ZnTiCo6C2 (P4/mmm, tetragonal) by MACE-MPA-0 (machine-learned potential) -> lowest optical phonon at the zone centre (negative if imaginary) 103.1 cm⁻¹
Sn3GeO8 (R-3) by GGA-PBE -> lowest optical phonon at the zone centre (negative if imaginary) 85.82 cm⁻¹
PbAl2HfO6 (R32, rhombohedral) by MACE-MPA-0+D3(BJ) (machine-learned potential) -> lowest optical phonon at the zone centre (negative if imaginary) -223.5 cm⁻¹
Si2GeSn (P3m1, trigonal), +1.5% equibiaxial strain in (0001) by PET-OMAD-S (machine-learned potential) -> lowest optical phonon at the zone centre (negative if imaginary) 60.99 cm⁻¹
Mo2S2SeTe (P3m1, trigonal) by PBE+D3(BJ) -> lowest optical phonon at the zone centre (negative if imaginary) 32.80 cm⁻¹
cubic perovskite strontium titanate by GGA-PBE -> lowest optical phonon at the zone centre (negative if imaginary) -131.2 cm⁻¹, mean electronic relative permittivity 6.336, long-wavelength refractive index (mean over directions) 2.517, birefringence (extraordinary less ordinary index) 0.000; vs expt.: electronic permittivity 5.2 (perovskite), refractive index 2.49 (average index); SrTiO3 (phase not stated): size of the birefringence 0.001 (single crystal, 99% 18O-substituted, ferroelectric, approximate low-temperature maximum, zero field, rotating analyzer)
β-tungsten disilicide, -1% equibiaxial strain in (11-20) by PET-MAD-S 1.6 (machine-learned potential) -> lowest optical phonon at the zone centre (negative if imaginary) 153.4 cm⁻¹
Ga5NP3As (Imm2, orthorhombic) by PET-OMat-S (machine-learned potential) -> lowest optical phonon at the zone centre (negative if imaginary) 65.45 cm⁻¹
magnesium metasilicate (MgSiO3) (C2/m, monoclinic), +2.25% strain along the [010] axis, no transverse cell relaxation by SevenNet-0 (machine-learned potential) -> lowest optical phonon at the zone centre (negative if imaginary) 137.8 cm⁻¹
rhombohedral antimony (R-3m, rhombohedral) by LDA -> lowest optical phonon at the zone centre (negative if imaginary) 100.5 cm⁻¹
Hg3ZnSeTe3 (R3m) by PET-MAD-S 1.6 (machine-learned potential) -> lowest optical phonon at the zone centre (negative if imaginary) 10.40 cm⁻¹
RuAl2 (P-3m1, trigonal) by r²SCAN (remark: doubtful: differences from other cells or methods may come from unequal k-meshes, smearings or other settings) -> lowest optical phonon at the zone centre (negative if imaginary) 174.9 cm⁻¹
Y4GaSb (R-3m, rhombohedral) by PET-MAD-S 1.6 (machine-learned potential) -> lowest optical phonon at the zone centre (negative if imaginary) 63.19 cm⁻¹
fluorite-type magnesium fluoride by PET-MAD-S 1.6 (machine-learned potential) -> lowest optical phonon at the zone centre (negative if imaginary) 272.1 cm⁻¹
silicon nitride (Si3N4) (Fd-3m, cubic), using the Ge3N4 cell parameters by GGA-PBEsol -> lowest optical phonon at the zone centre (negative if imaginary) 241.3 cm⁻¹, mean electronic relative permittivity 6.122, long-wavelength refractive index (mean over directions) 2.474, birefringence (extraordinary less ordinary index) 0.000; vs expt.: unstrained Si3N4 (amorphous): electronic permittivity 3.8; unstrained Si3N4 (amorphous, noncrystalline): refractive index 2.022 (at 619.9 nm)
wurtzite LiBr (P63mc) by GGA-PBEsol -> lowest optical phonon at the zone centre (negative if imaginary) 42.63 cm⁻¹
GaAl2As2Bi (P3m1) by LDA -> lowest optical phonon at the zone centre (negative if imaginary) 41.68 cm⁻¹
In4PAs2Sb (I-42m) by GGA-PBE -> lowest optical phonon at the zone centre (negative if imaginary) 48.38 cm⁻¹
C2Si (P3m1, trigonal) by CHGNet 0.3.0 (machine-learned potential) -> lowest optical phonon at the zone centre (negative if imaginary) 181.8 cm⁻¹
Ba2ZrTiO6 (P4mm, tetragonal), under uniaxial strain of +1% in the [100] direction by PET-MAD-S 1.6 (machine-learned potential) -> lowest optical phonon at the zone centre (negative if imaginary) 91.59 cm⁻¹
MgBi (P-6m2, hexagonal), -1% equibiaxial strain in (0001) by GGA-PBEsol -> lowest optical phonon at the zone centre (negative if imaginary) 109.5 cm⁻¹
LuNiP (F-43m, cubic) by r²SCAN -> lowest optical phonon at the zone centre (negative if imaginary) 204.7 cm⁻¹
Na2Hg2CSe (P-6m2, hexagonal) by MACE-MPA-0 (machine-learned potential) -> lowest optical phonon at the zone centre (negative if imaginary) -58.57 cm⁻¹
TaRhCo2 (P4/mmm, tetragonal) by GGA-PBE -> lowest optical phonon at the zone centre (negative if imaginary) 131.5 cm⁻¹